r2SCAN+rVV10//rev-vdW-DF2 gives BC adsorbed on Si-terminated tetragonal MoSi2(112) (remark: the same calculation in rev-vdW-DF2 missed its lab check) a formation energy relative to BH₃(g), CH₄(g) and H₂(g) of 1.03 eV.
HSE06 (partly with r2SCAN force constants) + T-matrix and Boltzmann transport predicts that the point defect Sb(Al) in wurtzite AlN in P6₃mc (defect charge +2, conc. 1E20 cm-3, w/o free-carrier scattering, directional avg.) (remark: the same calculation in r2SCAN missed its lab check on dopants that give free carriers) has a κ_lat at room temperature with the defects modeled as pure mass disorder of 139 W m⁻¹ K⁻¹.
r2SCAN+rVV10 predicts that a C atom (bonded to 2 H, N and C; one of 4 alike) of intact adsorbed Hf(NEtMe)4 on hydroxylated (1̄11) face of monoclinic-phase HfO₂ bearing 2.3 terminal and 2.3 bridging OH groups per square nanometer (θ = 0.76 nm⁻²) has a C-H bond length (min) of 1.08 angstrom, a largest bonded C–H distance of 1.10 angstrom, a d(C–N) of 1.46 angstrom, a C-C bond distance of 1.53 angstrom and a height z (z = 0 at the top heavy atom of the adsorbate-free surface) of 4.2 angstrom.
hybrid DFT (HSE06) predicts that interstitial Ru in 4H-SiC in P63mc (in its lowest form at each charge) (remark: not checked against measurements) has a relaxation volume in charge state -1 with the Fermi level at the valence band maximum of 17.9 Å3, a relaxation volume for q = -1, EF at the CBM of 17.6 Å3, a dE_f/dε_∥ ((001) biaxial strain, tension positive, charge state -1, EF = E_VBM) of -457 meV/%, a rate of change of the formation energy with uniaxial-stress tensile strain along [100], q = -1, Fermi energy at the valence band edge, lowest value over orientations of -206 meV/% and a maximum strain derivative of the defect formation energy over orientations, uniaxial tension along [100], charge state -1, Fermi level at the VBM of -141 meV/%.
r2SCAN+rVV10 gives triethylaluminium adsorbed on bare Mo(110) (1.12 nm² cell) a closest approach of the molecule's C to any surface Mo atom of 2.57 angstrom and a maximum C-H bond elongation upon adsorption of 4 %.
ωB97M-V//r2SCAN+rVV10 predicts that GaEt3 adsorbed on fluorinated α-Al2O3(0001), with 15.3 bridging F per nm² (intact molecule, surface coverage 0.73 nm^-2) (remark: not checked against measurements) has an Ead (negative values indicate attraction to the surface) of -0.63 eV.
r2SCAN+rVV10 predicts that a superlattice of alternating (001) layers of perovskite SrTiO₃ and BaZrO₃ (2 and 2 cation planes in turn, stress-free, space group Pc, pseudocubic axes a ≤ b) (remark: not checked against measurements) has an a-axis length of 4.089 angstrom, a unit-cell edge length b of 4.089 angstrom, a cell parameter along the c axis of 4.023 angstrom, a V/Z of 67.25 Å3, a mean bridging-anion bond angle between neighbouring octahedra of 167.3 degrees and a maximum deviation of the cell angles from 90° of 0.3 degrees.
DFT (r2SCAN) predicts that Ca-substituted polar orthorhombic ZrO₂ with Ca on 3.12% of cation sites and 1.56% of the O sites vacant to compensate it ((111)-oriented film at +1% epitaxial strain, biaxial, one Zr₃₁CaO₆₃ special quasirandom structure, uniform switching through the t-phase) (remark: not checked against measurements) has a polarization switching barrier of 25.4 meV per formula unit, an energy of the switched state referenced to the as-built state, dopants staying on the same sites of 10.5 meV per formula unit and a ½ΔP on switching, c-axis component of 44.2 μC/cm².